First-principles data

r2SCAN+rVV10 predicts that isolated copper atom on a free-standing hexagonal BN monolayer with a quadruple vacancy, formed by removing one B atom and the three atoms bonded to it (remark: not checked against measurements; the atom falls into the opening, which then holds it; leaving the opening costs more) has an activation energy for penetration of the sheet from the site where it lands of 0.00 eV.